With HSE06 + Boltzmann transport with a constant relaxation time, we obtain for YNiSn [Pnma, no. 62] (relaxed using the r2SCAN functional, b the shortest axis and c the longest) (remark: the same calculation in r2SCAN missed its lab check on Hall coefficients for a constant mean free path; so anisotropic that a polycrystal's value can lie far from the mean) an ordinary low-field Hall coefficient R_H for B ∥ a at 295 K (negative for electrons) of 7.42 ×10⁻¹⁰ m³/C, a low-field ordinary Hall constant at 295 K for a field applied along the b direction (positive if hole-like) of -0.305 ×10⁻¹⁰ m³/C, an ordinary Hall coefficient R_0 in the low-field limit (T = 295 K, H ∥ c, negative for electrons) of 3.79 ×10⁻¹⁰ m³/C and a low-field ordinary Hall constant at 295 K, averaged over field directions (positive if hole-like) of 3.64 ×10⁻¹⁰ m³/C. Calculations on the F-transfer step from adsorbed PFO to the Ir(111) surface, PFO* → PO* + F* with optB88-vdW//rev-vdW-DF2 (remark: the same calculation in rev-vdW-DF2 missed its lab check) yield a forward barrier E_a,fwd, referenced to the adsorbed reactant of 0.95 eV. With binary-encounter-Bethe (BEB) theory on Hartree-Fock orbitals with an ωB97M-V threshold, we obtain for gaseous OsBr (name: osmium monobromide) (remark: not checked against measurements; its ionization threshold is unsure; Hartree-Fock's electronic state may differ from DFT's) a total ionisation cross section σ_ion for 70 eV electrons of 10.0 Å², a total ionisation cross section σ_ion for 100 eV electrons of 9.50 Å², a total ionisation cross section σ_ion for 200 eV electrons of 7.32 Å², a total ionisation cross section σ_ion for 500 eV electrons of 4.22 Å² and a total ionisation cross section σ_ion for 1000 eV electrons of 2.54 Å². With r2SCAN+rVV10, we obtain for the reaction O-H* + CoCp2 → O-Co(C5H5)* + CpH (CoCp2 = bis(cyclopentadienyl)cobalt) at a full inhibitor layer of (dimethylamino)trimethylsilane (bound by SiMe3(NMe2) + H* → SiC3H9* + C2H7N; 2.8 per nm²), less one molecule per cell, on amorphous SiO2 with 4.1 OH per nm² (1.45 nm² cell) (remark: one patch of a glass that a learned potential made; the slab has a lower form) a reacting H···C separation at the transition state of 1.39 Å, a reacting Co···O separation at the transition state of 1.98 Å, a reacting O···H separation at the transition state of 1.23 Å, a minimum reacting Co-C separation at the transition state among 5 of 2.13 Å and a maximum reacting Co-C separation at the transition state among 5 of 3.33 Å. With r2SCAN+rVV10, we obtain for a freestanding Hf0.5Zr0.5O2 membrane with (001) faces and 6 cation layers, derived from the polar oIII polymorph (Pca2_1) (polar axis: c, cation order: alternating Hf/Zr planes, HF uptake per face: 2 per 26 Å² cell, face labels: by as-cut polarization) (remark: not checked against measurements; the film left that phase as it relaxed, and what it became depends on the search) a mean cation q_Bader (cation layer 1 from the +P face) of 2.72 e, a mean cation q_Bader (cation layer 2 from the +P face) of 2.66 e, a mean cation q_Bader (cation layer 3 from the +P face) of 2.66 e, a mean cation q_Bader (cation layer 4 from the +P face) of 2.66 e, a mean cation q_Bader (cation layer 5 from the +P face) of 2.66 e and a mean cation q_Bader (cation layer 6 from the +P face) of 2.72 e. With r²SCAN, we obtain for shear displacement by [0001] across the (01-10) plane in molybdenum phosphide (MoP) [P-6m2, no. 187] (remark: not checked against measurements) an unstable stacking fault energy γ_usf with relaxation only normal to the slip plane of 1954 mJ/m², a normalised shear displacement at the peak of the γ-line, out-of-plane relaxation only of 0.5 and a theoretical shear strength from the maximum slope of the γ-surface slip path, with relaxation only perpendicular to the slip plane of 22.14 GPa. With ωB97M-V//ωB97X-D3(BJ), we obtain for gaseous IrMeCl3⁻ (singlet, anion of: trichloro(methyl)iridium) (remark: a ground state's spin is unsure) an electronic energy difference (triplet minus singlet) of 0.01 eV. Calculations on the aqueous cleavage of the Si-N bond of Si(NH2)3-N(SiH3)2 (a cluster model of silicon nitride) by HF with HCl (3 further explicit waters, etchant at 1 mol/L, its parts already together, associative path) with r2SCAN-D4/SMD//B3LYP-D4 (remark: this method missed its lab check; probably overstates the barrier, as another protonated group would leave first; ωB97M-V's Si-N barriers are far below those from measured etch rates) yield a Gibbs energy of activation at 25 °C taken as the largest increase from the reactants or any preceding minimum of 75.6 kJ/mol and a log10 of the pseudo-first-order Eyring rate constant per bond in s⁻¹ at 25 °C and 1 mol/L preassociated etchant of -0.4.